Task: estimate the optB88-vdW result for tetragonal GaAsS₄ [I4̄] (in the unit cell of InAsS₄).
Answer: calculated min. direct gap 2.095 eV

Q: What does rVV10 give for tetragonal MnBaSi [P4/nmm] (remark: without LO-TO splitting)?
A: The highest phonon wavenumber at q = 0 (without LO–TO splitting) is 352 cm^-1.

Task: estimate the LDA result for B2 CoTi (+1% equibiaxial strain in (110)) (remark: doubtful).
Answer: E_strained − E_unstrained 1.488 meV per atom and mean in-plane stress σ∥ (positive = tensile) 2.258 GPa

Task: estimate the optPBE-vdW result for 3R-MoS₂ [R3m] (under 2 GPa).
Answer: minimum optical phonon frequency ω_min at the Γ point (imaginary modes negative) 278.2 cm^-1

Task: estimate the r²SCAN result for tetragonal NiO [P4₂/mmc].
Answer: lattice constant a 2.791 Å, cell parameter along the c axis 4.976 Å, crystallographic density Dx 6.401 g/cm^3, mean distance to the closest neighbouring atom 1.869 Å and mean interatomic distance between nickel and its 4 nearest neighbouring atoms 1.869 Å
When NiO (NaCl type, Fm-3m) is measured, the density is 6.8 g/cm³ (pycnometry).

Task: estimate the r²SCAN result for RbLiCdO2 [P3m1].
Answer: static k value 10

Q: What does GGA-PBEsol give for rhombohedral Sc₂SeP [R3̄m]?
A: The calculated energy gap is 0.0 eV.

Task: estimate the GGA-PBEsol result for orthorhombic NiCoGeSi [Pmn2₁].
Answer: Hill shear modulus 77.49 GPa, modulus of elasticity (Hill average) 203.7 GPa, isotropic Poisson ratio (VRH) 0.314, vL (polycrystal) 6.210 km/s, polycrystalline transverse sound velocity 3.232 km/s and Debye temperature from elastic constants 467.5 K

Task: estimate the LDA+SOC result for tetragonal AuCo₂Hf [P4/mmm].
Answer: density of states N(E) averaged over approximately EF ± 0.4 eV 0.863 states/eV per atom, largest on-site spin moment 0.495 μB and maximum absolute site-resolved orbital moment m_orb 0.029 μB

Q: What does GGA-PBEsol give for monoclinic Cd₂CaRb₂Te₄ [C2/m]?
A: The directionally averaged hole effective mass (harmonic mean) is 0.442 m0, the Hill shear modulus is 11.68 GPa, the modulus of elasticity (Hill average) is 29.41 GPa, the isotropic Poisson ratio (VRH) is 0.259 and the vL (polycrystal) is 2.685 km/s.

Q: What does r²SCAN give for monoclinic SnSiS₂Se₂ [C2]?
A: The average volume per atom is 27 Å3/atom.

Q: What does MACE-MPA-0 (machine-learned potential) give for monoclinic InSr₂SbO₆ [C2/m]?
A: The minimum optical phonon frequency ω_min at the Γ point (imaginary modes negative) is 73.12 cm^-1.

Q: What does GGA-PBEsol give for rhombohedral Bi₂AgRuO₆ [R3]?
A: The bulk modulus B0 is 77 GPa.

Task: estimate the WC result for cubic GaAu₂Mn [Fm3̄m] (ε_[110] = +2.4%, uniaxial).
Answer: density of states N(E) averaged over approximately EF ± 0.2 eV 0.422 states/eV per atom, ⟨vF⟩ 7.575 10⁵ m/s, spin polarisation of the electronic states near the Fermi level -18.36 % and largest on-site spin moment 3.873 μB

Task: estimate the r²SCAN+SOC result for tetragonal SnZrTiHf [P4mm].
Answer: E_form -0.2 eV/atom

Task: estimate the GGA-PBEsol result for orthorhombic AlGaZn₂Ce [Imm2] (remark: doubtful).
Answer: density of states N(E) averaged over approximately EF ± 0.2 eV 2.011 states/eV per atom

Task: estimate the r²SCAN result for rhombohedral GaIn₄P₃As₂ [R3m] (ε_[112̄0] = +1.5%, uniaxial) (remark: without LO-TO splitting).
Answer: highest phonon wavenumber at q = 0 (without LO–TO splitting) 334 cm^-1

Task: estimate the AM05 result for In4Sn [C2/m] (+0.75% biaxial strain in the (001) plane).
Answer: density of states N(E) averaged over approximately EF ± 0.2 eV 0.441 states/eV per atom, E_strained − E_unstrained 0.816 meV per atom and mean in-plane stress σ∥ (positive = tensile) 0.646 GPa

Q: What does HSE06+D3 give for monoclinic AsSeBr [P2₁/m]?
A: The average volume per atom is 27 Å3/atom.

Q: What does GGA-PBEsol give for trigonal Zn₄HgCdS₆ [P3m1] (remark: doubtful)?
A: The mean high-frequency relative permittivity is 6.795 and the static refractive index n(0) averaged over directions is 2.607.

Q: What does PET-OMat-S (machine-learned potential) give for orthorhombic AlIn₂BP₄ [Amm2]?
A: The E_form is -0.1 eV/atom.

Q: What does GGA-PBEsol give for tetragonal InScN₂ [P4/nmm] (+1.5% equibiaxial strain in (001))?
A: The E_strained − E_unstrained is 5.131 meV per atom and the mean in-plane stress σ∥ (positive = tensile) is 4.665 GPa.

Task: estimate the r²SCAN result for TiMoN [Imma].
Answer: calculated energy gap 0.0 eV

Q: What does r²SCAN+D3(BJ)+SOC give for rhombohedral PtSnTiS₆ [R3] (under 8 GPa)?
A: The average volume per atom is 18 Å3/atom.